DFT results

- methylated amorphous SiO2 (a model of SiOCH), with 2.8 Si-CH3 and 1.4 OH per nm², reaction O-H* + Hf(NO3)4 → O-Hf(NO3)3* + HNO3, 1.45 nm² cell: r²SCAN+rVV10 (remark: one patch of a glass that a learned potential made; the saddle covers only an earlier part of the step; the slab may have a lower form) d$_{TS}$(H–O) of the bond formed in the reaction 1.69 Å, d$_{TS}$(Hf–O) of the bond formed in the reaction 2.23 Å, O–H separation at the saddle point for the bond that breaks 0.99 Å, Hf-O interatomic distance at the TS geometry (shorter of two bonds broken in the reaction) 2.15 Å, hafnium–oxygen distance in the transition state for the longer of the two such bonds broken in the reaction 2.88 Å, lower bound on the saddle-point imaginary frequency 119 1/cm